Computed values

compound, case, method, remark, result
wurtzite AlN containing 4.17 at.% neodymium relative to total cations, "fully relaxed, single Al₄₆Nd₂N₄₈ SQS", r2SCAN+rVV10, -, density (ρ) 3.561 g/cm³; effective polar phonon frequency perpendicular to c 646 cm^-1; effective polar phonon frequency parallel to c 588 cm^-1
t-phase HfO₂ (space group P42/nmc) with 6.25 cation% Gd and 6.25 cation% Ta, "fully relaxed, single Hf₂₈Gd₂Ta₂O₆₄ SQS", r2SCAN+rVV10, "the tetragonal cell is distorted, and is tetragonal only on average", density (ρ) 10.387 g/cm³; effective phonon frequency of the polar modes 204 cm^-1
amorphous Ru80P20, without spin, DFT-r2SCAN, not checked against measurements; a learned potential made the glass, mass per unit volume 10.66 g/cm³; density of states at the Fermi level 0.82 states/(eV atom)
amorphous Ti72Si18N10, melt-quenched, DFT-PBEsol, a learned potential made the glass, mass density (ρm) 4.60 g/cm³
"Y,Ti-codoped polar orthorhombic (Pca2_1) Hf₀.₅Zr₀.₅O₂ with Y on 12.5% and Ti on 6.25% of the cation sites and compensating vacancies on 3.12% of the O sites", "fully relaxed, single Hf₁₃Zr₁₃Y₄Ti₂O₆₂ SQS", r2SCAN+rVV10, -, density (ρ) 7.603 g/cm³; effective phonon frequency of the polar modes 289 cm^-1
"monoclinic HfO₂, space group P21/c, with Y on 6.25% and Nb on 6.25% of cation sites", "fully relaxed, single Hf₂₈Y₂Nb₂O₆₄ SQS", r2SCAN+rVV10, -, density (ρ) 9.621 g/cm³; effective phonon frequency of the polar modes 339 cm^-1
Y-doped tetragonal (P42/nmc) ZrO₂ with Y on 18.8% of cation sites and compensating vacancies on 4.69% of O sites, "fully relaxed, single Zr₂₆Y₆O₆₁ SQS", r2SCAN+rVV10, nearer to cubic than to tetragonal, density (ρ) 5.925 g/cm³; effective phonon frequency of the polar modes 248 cm^-1
Gd-doped tetragonal (P42/nmc) Hf₀.₅Zr₀.₅O₂ with Gd on 6.25% of cation sites and compensating vacancies on 1.56% of O sites, "εxx = εyy = +2% referred to the polar phase's (111) plane, this phase's own lowest-energy orientation, one SQS realization, Hf₁₅Zr₁₅Gd₂O₆₃", r2SCAN+rVV10, "the tetragonal cell is distorted, and is tetragonal only on average", density (ρ) 8.109 g/cm³; effective phonon frequency of the polar modes 237 cm^-1